{"compound": "NbZrN₂", "space_group": "P6̄m2", "system": "lattice fixed to that of HfZrN₂", "method": "DFT-PBEsol", "remark": "doubtful", "mean Fermi velocity [10⁵ m/s]": 4.107}
{"compound": "Co₂Fe", "space_group": "I4/mcm", "method": "DFT-PBEsol", "density of states within about 0.2 eV of the Fermi level [states/eV per atom]": 1.131, "spin polarisation near the Fermi level [%]": 2.30, "largest spin moment on one atom [μB]": 1.653}
{"compound": "Mn2Co4AlSn", "space_group": "R-3m", "method": "DFT-PBEsol", "bulk modulus [GPa]": 203}
{"compound": "Pb₃Hg₅Se₈", "space_group": "P3m1", "method": "GAM", "remark": "doubtful: the gap is so narrow that the bands may be crossed or inverted", "calculated band gap [eV]": 0.0}
{"compound": "lutetium oxide (Lu₂O₃)", "space_group": "R3̄c", "expt.": "Lu2O3 (Ia-3): electronic permittivity = 4, refractive index = 1.9349 (at 589 nm)", "method": "DFT-PBEsol", "lowest optical phonon at the zone centre (negative if imaginary) [cm⁻¹]": 110.8, "mean electronic relative permittivity": 4.348, "long-wavelength refractive index (mean over directions)": 2.085, "birefringence (extraordinary less ordinary index)": -0.065}
{"compound": "delta′-niobium nitride", "space_group": "P6₃/mmc", "system": "shear strain of +3.38% between the [0001] and [11̄00] directions", "method": "LAK", "density of states within about 0.2 eV of the Fermi level [states/eV per atom]": 0.167, "mean Fermi velocity [10⁵ m/s]": 4.517}
{"compound": "NbIr₃Al₂", "space_group": "P4/mmm", "method": "SG4", "density of states within about 0.2 eV of the Fermi level [states/eV per atom]": 0.284, "shear modulus (Hill average) [GPa]": 145.1, "Young's modulus (Hill average) [GPa]": 368.2, "elastic constant C11 [GPa]": 466.9, "elastic constant C12 [GPa]": 141.2, "elastic constant C13 [GPa]": 190.0}
{"compound": "Y₂Cu₂S", "space_group": "P6̄m2", "method": "DFT-HSE06", "density of states within about 0.2 eV of the Fermi level [states/eV per atom]": 0.404}
{"compound": "GaAlSTeSe", "space_group": "P1", "system": "P1 chemical order, 71% hetero-pairs", "method": "DFT-HSE06", "volume [Å³/atom]": 27}
{"compound": "InAl₅P₆", "space_group": "C222", "system": "under biaxial strain of -0.75% in the (001) plane", "method": "DFT-PBEsol", "hole mass (harmonic mean over directions) [m_e]": 0.343, "energy relative to the unstrained cell [meV/atom]": 0.913, "mean in-plane stress, positive in tension [GPa]": -0.910}
{"compound": "TaS2", "space_group": "R-3m", "method": "r2SCAN+D3(BJ)", "reflectance at 589 nm [%]": 38.52, "refractive index at 589 nm": 1.656, "extinction coefficient at 589 nm": 1.929, "refractive index at 193 nm": 2.611, "extinction coefficient at 193 nm": 1.952}
{"compound": "CuAgSb2O4", "space_group": "P1", "method": "DFT-HSE06", "calculated smallest direct gap [eV]": 2.669}
{"compound": "MnCu₃Te₂Se₂", "space_group": "Cmm2", "method": "DFT (LDA)", "density of states within about 0.2 eV of the Fermi level [states/eV per atom]": 0.433, "spin polarisation near the Fermi level [%]": 75.03, "largest spin moment on one atom [μB]": 2.937}
{"compound": "BaPbSnBiO₆", "space_group": "F4̄3m", "method": "MACE-MPA-0 (machine-learned potential)", "energy of formation [eV/atom]": -1.7}
{"compound": "Pd₂InSn", "space_group": "P4/mmm", "method": "DFT-HSE06", "remark": "without LO-TO splitting", "top optical phonon [cm-1]": 171}
{"compound": "Nb₄VB₆", "space_group": "Cmmm", "method": "PET-MAD-S 1.6 (machine-learned potential)", "bulk modulus [GPa]": 222}